Formula; Case; Method; Remark; log10 of the equilibrium fractional coverage of the molecular (non-dissociated) precursor state at 250 °C, ignoring its reactions
hydroxylated (-111) surface of monoclinic ZrO2, with 4.5 bridging OH groups per nm²; "tricarbonyl(trimethylenemethane)ruthenium adsorbed on a full inhibitor layer of butanethiol (bound by BuSH + OH* → C4H9S* + H2O; 3.0 per nm²), 1.33 nm² cell, gas at 10 Pa"; transition-state theory on optB88-vdW//r²SCAN+rVV10; "not checked against measurements; with estimated vibrations"; -5.3
methylated amorphous SiO2 with 2.8 Si-CH3/nm² and 1.4 OH/nm² (model of SiOCH); "(1-ethyl-1,4-cyclohexadiene)(ethylbenzene)ruthenium adsorbed on a full inhibitor layer of (dimethylamino)trimethylsilane (bound by SiMe3(NMe2) + H* → SiC3H9* + C2H7N; 0.7 per nm²), 1.45 nm² cell, gas at 10 Pa"; transition-state theory on optB88-vdW//r²SCAN+rVV10; "not checked against measurements; crowded by its periodic images; one patch of a glass that a learned potential made; the slab may have a lower form; with estimated vibrations"; -5.4
OH- and NH-terminated β-Si3N4(0001) (6.0 OH/nm², 6.0 NH/nm²); "bis(ethylcyclopentadienyl)ruthenium adsorbed on a full inhibitor layer of bis(dimethylamino)dimethylsilane (bound by SiMe2(NMe2)2 + H* → SiC4H12N* + C2H7N; 2.0 per nm²), 1.50 nm² cell, gas at 10 Pa"; transition-state theory on rev-vdW-DF2//r²SCAN+rVV10; "not checked against measurements; the slab has a lower form; with estimated vibrations"; -10.0
clean TiN(100) surface; CF3C2H4SH adsorbed, 1.16 nm² cell, gas at 10 Pa; transition-state theory on rev-vdW-DF2//r²SCAN+rVV10; not checked against measurements; -6.5